1. tetragonal BeLiP in P4/nmm: DFT-r2SCAN 1D u$_{rms}$(Li) at 0 K 0.097 Å, 1D u$_{rms}$(Be) at 0 K 0.069 Å, 1D u$_{rms}$(P) at 0 K 0.049 Å
2. alpha-ZrBa$_2$F$_8$: DFT-r2SCAN 1D u$_{rms}$(Ba) at 0 K 0.038 Å, 1D u$_{rms}$(Zr) at 0 K 0.035 Å, 1D u$_{rms}$(F) at 0 K 0.065 Å